Simulation summary

## La3In2Ga(10-10) surface [P-3m1, #164], 14.1 Å film
DFT-r2SCAN results
surface energy: 0.91 J/m2

## CsRbAuP(010) surface [Ama2, #40], 11.4 Å film
PET-MAD-S 1.6 (machine-learned potential) results
surface energy: 0.45 J/m2

## Mg2TiAu3(101) surface [P4/mmm, #123], 12.1 Å film
CHGNet 0.3.0 (machine-learned potential) results
surface energy: 0.53 J/m2

## Rh2Co3(101) surface [I4/mmm, #139], 10.3 Å film
SevenNet-0 (machine-learned potential) results
surface energy: 2.17 J/m2

## ZrPo(10-10) surface [P63/mmc, #194], 6.5 Å film
r²SCAN+SOC results
remark: doubtful: it includes the strain energy of another functional's geometry
surface energy: 0.16 J/m2

## Pd8Cu(110) surface [I4/mmm, #139], 5.8 Å film
DFT-PBEsol results
surface energy: 1.89 J/m2

## YCuSi [P-6m2], (11-20) surface, 4.1 Å film
TM results
remark: doubtful: it includes the strain energy of another functional's geometry
surface energy: 1.80 J/m2

## CdSn2As2(11-20) surface [R-3m, #166], 4.0 Å film
PET-OMAD-S (machine-learned potential) results
surface energy: 0.50 J/m2

## Zn3Al(11-20) surface [R-3m, #166], 5.6 Å film
DFT-r2SCAN results
surface energy: 0.85 J/m2

## Na2PdSe2(100) surface [Cmc21, #36], 3.7 Å film
DFT-r2SCAN results
surface energy: 0.66 J/m2

## Nb4B2SnS(11-20) surface [P-6m2, #187], 6.6 Å film
DFT (LDA) results
remark: doubtful: it includes the strain energy of another functional's geometry
surface energy: 2.88 J/m2

## dizinc stannate(110) surface [Cmmm, #65], 4.8 Å film
DFT-HSE06 results
surface energy: 0.44 J/m2

## IrGe(100) surface [Pnma, #62], 8.3 Å film
HISS+SOC results
remark: doubtful: it includes the strain energy of another functional's geometry
surface energy: 2.47 J/m2

## Cs2Ni3S4 [Fmmm], (110) surface, 10.1 Å film
DFT-PBEsol results
surface energy: 0.80 J/m2

## RbAlPH(11-20) surface [P63mc, #186], 5.9 Å film
DFT-r2SCAN results
surface energy: 0.54 J/m2

## Zr2Nb2CN3(11-20) surface [R3m, #160], 4.8 Å film
DFT-HSE06 results
remark: doubtful: it includes the strain energy of another functional's geometry
surface energy: 2.82 J/m2

## Nb5SiAs2(101) surface [I4/mcm, #140], 11.4 Å film
DFT-r2SCAN results
surface energy: 1.84 J/m2

## Cs2SrPb2Se4 [C2/m], (100) surface, 8.3 Å film
HSE03 results
remark: doubtful: it includes the strain energy of another functional's geometry
surface energy: 0.11 J/m2

## SrAgP(11-20) surface [P63/mmc, #194], 8.7 Å film
DFT-r2SCAN results
surface energy: 0.94 J/m2

## Hf2ZrTiN4(11-20) surface [R-3m, #166], 6.3 Å film
PET-MAD-S 1.6 (machine-learned potential) results
surface energy: 2.84 J/m2

## SrCuSb(11-20) surface [P63/mmc, #194], 8.9 Å film
optPBE-vdW results
remark: doubtful: it includes the strain energy of another functional's geometry
surface energy: 0.84 J/m2

## NiPS [P21/c], (010) surface, 5.5 Å film
DFT-r2SCAN results
surface energy: 0.68 J/m2

## Ca2AgN(001) surface [Cmcm, #63], 9.8 Å film
vdW-DF-C09 results
surface energy: 0.94 J/m2

## Mg2Ga(10-11) surface [P63/mmc, #194], 10.6 Å film
PET-MAD-S 1.6 (machine-learned potential) results
surface energy: 0.63 J/m2

## GaAl2P2Sb(010) surface [Cm, #8], 8.0 Å film
r²SCAN-L results
remark: doubtful: it includes the strain energy of another functional's geometry
surface energy: 0.73 J/m2

## MgY2F8(010) surface [C2/m, #12], 10.5 Å film
mBEEF results
remark: doubtful: it includes the strain energy of another functional's geometry
surface energy: 0.71 J/m2

## InSbSe3(100) surface [Pnma, #62], 10.1 Å film
DFT (LDA) results
remark: doubtful: it includes the strain energy of another functional's geometry
surface energy: 0.55 J/m2

## Sc3RhAl3Si2 [P-62m], (10-10) surface, 11.4 Å film
vdW-DF3-opt2 results
remark: doubtful: it includes the strain energy of another functional's geometry
surface energy: 1.70 J/m2

## LaN2(010) surface [C2/c, #15], 8.2 Å film
optPBE-vdW results
remark: doubtful: it includes the strain energy of another functional's geometry
surface energy: 1.19 J/m2

## HfTiPdCu(110) surface [P4mm, #99], 4.5 Å film
PET-OMat-S (machine-learned potential) results
surface energy: 1.60 J/m2

## BaO6Cl2 [Fdd2], (010) surface, 6.7 Å film
DFT-PBEsol results
surface energy: 0.18 J/m2

## VPd2Cu(110) surface [P4/mmm, #123], 5.8 Å film
SevenNet-0 (machine-learned potential) results
surface energy: 1.57 J/m2